rhombohedral InAlN2 (R-3m), (11-20) surface, 7.6 Å film by GGA-PBE → surface formation energy 1.71 J/m2
trigonal MoSi3C4 (P3m1), neutral Mo_Si defect (site 2 of 3), 32-atom cell by GGA-PBE → average outward displacement of the defect's nearest neighbors 0.085 Å, maximum change in position of a host atom 0.098 Å
tetragonal In3Ru (P4_2/mnm) by PET-OMAD-S (machine-learned potential) → mean atomic volume 22.0 Å^3/atom
HfWO5 (Pmm2), N substituting for O (site 3 of 6), 5% N by HSE → calculated widest DOS gap near the Fermi level E_F 0.896 eV, calculated energy separation between the highest filled and lowest empty states 0.000 eV, total magnetic moment per cell 1 Bohr magnetons, largest local magnetic moment (spin contribution) 0.195 Bohr magnetons
rhombohedral MnNi (R-3m), (10-10) surface, 7.7 Å film by PET-OMat-S (machine-learned potential) → surface formation energy 2.25 J/m2
HgZnS2 (P3m1) by GGA-PBE → mean atomic volume 23.5 Å^3/atom
trigonal InScYN3 (P3m1), neutral Y_Sc defect, 24-atom cell by GGA-PBEsol → average outward displacement of the defect's nearest neighbors 0.059 Å, maximum change in position of a host atom 0.073 Å
chalcopyrite CuGaS2 (I-42d), (110) surface, 7.5 Å film by WC → electron affinity 3.92 eV
monoclinic GeSiO4 (P2_1/c), neutral Si_Ge defect, 36-atom cell by HSE06@PBE → calculated widest DOS gap near the Fermi level E_F 4.899 eV, calculated energy separation between the highest filled and lowest empty states 4.899 eV
monoclinic PdNiPt2Si4 (Pm) by PET-OMat-S (machine-learned potential) → mean atomic volume 14.5 Å^3/atom
hexagonal TaHfN2 (P-6m2), (11-20) surface, 6.1 Å film by GGA-PBE → surface formation energy 2.27 J/m2
delafossite CuInO2 (R-3m), (11-20) surface, 10.1 Å film by GGA-PBE → avg. NN distance r_NN 1.925 Å, extent of the slab's atomic coordinates along the surface normal 8.424 Å, minimum interatomic distance 1.832 Å
CuPt-ordered GaAlAs2 (R3m), (11-20) surface, 6.1 Å film by r²SCAN → electron affinity 4.86 eV
monoclinic Sn2Cd2Cu4Te7S (Cm) by GGA-PBEsol → average distance d_avg from Te to the 4 nearest atoms 2.683 Å, average distance d_avg from S to the 4 nearest atoms 2.415 Å
Pt2Si3 (P63/mmc), (0001) surface, 12.1 Å film by LDA → density of states within about 0.2 eV of the Fermi energy 0.305 states/eV per atom
tetragonal ZrSiO (P4/nmm), neutral V_Si defect, 24-atom cell, from the pure elements by MACE-MPA-0 (machine-learned potential) → E_form 0.38 eV
tetragonal AlSc2N3 (I4/mmm), (110) surface, 11.0 Å film by GGA-PBE → electron affinity 2.91 eV
Co2MoB4, thin film exposing the (001) face, about 12 Å thick, with Ni for the outermost Co by r²SCAN → workfunction 5.02 eV
monoclinic hafnium oxide (P2_1/c), (001) surface, 7.8 Å film by AM05 (remark: doubtful: it includes the strain energy of another functional's geometry) → surface formation energy 1.49 J/m2
monoclinic HZO (Pc) by HSE06@PBE → calculated bandgap energy 5.98 eV
Ge3C (P63mc), (11-20) surface, 3.7 Å film by GGA-PBEsol → ionization potential 4.13 eV
PdIr3Si8 (Cmmm) by GGA-PBE → calculated bandgap energy 0.00 eV
cubic NiYSb (F-43m) by HSE (remark: doubtful: the run may have ended in a false, metastable or unconverged electronic or spin state) → calculated bandgap energy 0.43 eV
cubic SnSTe (F-43m), (001) surface, 16.9 Å film by GGA-PBE → avg. NN distance r_NN 2.706 Å, extent of the slab's atomic coordinates along the surface normal 14.45 Å, minimum interatomic distance 2.497 Å
tetragonal YGa2Sc2N5 (I-4m2) by GGA-PBE (remark: doubtful: it includes the strain energy of another functional's geometry) → formation enthalpy -1.06 eV/atom
orthorhombic NiFe3 (Cmmm) by WC → total magnetic moment per atom 1.88 μB/atom
Ga2AlNP2 (Imm2) by PET-OMat-S (machine-learned potential) (remark: without LO-TO splitting) → highest optical phonon frequency at Γ 491 cm-1
monoclinic HfZrGeTiO8 (P2) by GGA-PBE → mean atomic volume 12.8 Å^3/atom
α-alumina (R-3c), Ti_Al defect, 1 in 16 by LDA → total magnetic moment per cell 1 Bohr magnetons, largest local magnetic moment (spin contribution) 0.987 Bohr magnetons
tetragonal AlRu2Nb (P4/mmm), (110) surface, 6.6 Å film by GGA-PBEsol (remark: doubtful: it includes the strain energy of another functional's geometry) → surface formation energy 2.70 J/m2
tetragonal NiCoHfSi2 (I-4m2), neutral V_Ni defect, 25-atom cell by GGA-PBEsol (remark: doubtful) → total magnetic moment per cell 0.000 Bohr magnetons
hexagonal cadmium sulfide, (10-10) surface, 14.3 Å film by HSE06@PBE → electron affinity 4.37 eV; vs lab value: CdS (P63mc): electron affinity = 4.5 eV (approximate value)